formula; symmetry; theory; formation energy [eV per atom]
cubic BaBiO₃; Pm3̄m; vdW-DF2; -2.05
rhombohedral PdO₈ICl; R3; LDA; -0.09